Q: What does HSE06 hybrid DFT give for the In_C defect in CN₄Si₂ (Aea2, #41)?
A: The nearest-neighbour In–N distance, charge state +2 is 2.04 Å, the displacement of In from the lattice site in charge state +2 is 1.98 Å, the nearest-neighbour In–N distance, charge state +1 is 1.94 Å, the displacement of In from the lattice site in charge state +1 is 1.55 Å, the nearest-neighbour In–N distance, charge state 0 is 1.86 Å and the displacement of In from the lattice site in charge state 0 is 0.37 Å.